Simulation summary

formula  space group  system  functional  remark  result
Y2Zr2PbSb  Imma  -  PET-MAD-S 1.6 (machine-learned potential)  -  isotropic shear modulus μ (Hill approximation) 35.19 GPa; Young's modulus E in the Hill approximation 89.42 GPa; highest Γ-point phonon frequency of the simulation cell 207.8 cm^-1; ΔH_mix relative to YZrPb (P4/nmm) and YZrSb (P4/nmm) 8.887 meV atom⁻¹; Poisson's ratio (Voigt–Reuss–Hill average) 0.271; longitudinal wave speed cL in a polycrystal 3.932 km s⁻¹
Au2SiS3  Cc, monoclinic  -  HISS+SOC  -  calculated minimum direct band gap 3.370 eV; harmonic mean of the directional hole effective masses 0.685 m0
Mg2ZnGa5  Cmmm, orthorhombic  -  PET-MAD-S 1.6 (machine-learned potential)  -  formation energy -0.02 eV per atom
VRh3  Pm-3m, cubic  +2.4% uniaxial strain along [001]  PBEsol  without LO-TO splitting  ω_max(Γ) 233 cm^-1
RbNaMg2As2  P4mm, tetragonal  -  r²SCAN+D4  -  volume per atom 26.7 Å^3/atom
Ti4Ru3Ag  Pmmm, orthorhombic  -  PBEsol  -  Debye temperature derived from elastic moduli 327.6 K
CsYW2O8  P-3m1, trigonal  -  PET-MAD-S 1.6 (machine-learned potential)  -  lowest optical phonon frequency at Γ (imaginary shown as negative) 30.22 cm^-1
AlSiTe3  C2/m, monoclinic  -  optB86b-vdW  -  volume per atom 29.2 Å^3/atom